Calculated properties

Compound & Space group & Theory & Photon-energy span of the hyperbolic band [eV] & Chroma C* & L* & a* (CIE 1976 L*a*b*) & b* color value (+ yellow, − blue) & Smallest eigenvalue of the plasma frequency tensor [eV] \\
\hline
YCu2Sn2 & P4/nmm & r²SCAN & 0.00 & 3 & 80.1 & -3 & 1 & 4.09 \\
Ti3GaC4 & Pm-3m & r²SCAN & 0.00 & 6 & 76 & -3 & -5 & 4.95 \\
Rh3Al4 & R-3m & r2SCAN+D4 & 0.00 & 3 & 79 & -1 & 3 & 4.51 \\
L10 MnGa & - & r2SCAN+rVV10 & 0.00 & 2 & 74 & 2 & 0.0 & 3.21 \\
Er4UC4 & I4/m & r²SCAN & 0.10 & 2 & 68 & -1 & -1 & 1.37 \\
BaLa3Te4 & Cmmm & r2SCAN+rVV10 & 0.00 & 24 & 40 & 21 & -12 & 3.71 \\
Ti3TaAl2C2 & P3m1 & r²SCAN & 0.00 & 5 & 71 & 3 & -4 & 2.14 \\
Nb7Mo5 & Cmmm & r²SCAN & 0.00 & 0.0 & 82 & 0.00 & 0.0 & 6.60 \\